First-principles data

Within r2SCAN, GdRhIn (space group P-62m) is found to have a density of 9.67 g/cm³, an energy above competing phases of 9 meV/atom, a cohesive energy of 4.75 eV/atom and a states at Fermi level of 0.60 per eV per atom.